We ran DFT (LDA) on triclinic Ca<sub>3</sub>Al<sub>3</sub>N<sub>5</sub> [P-1] (compare: mixture) and found that its volume in LDA is 12.67 Å³ per atom and its formation energy in LDA is -1.497 eV per atom.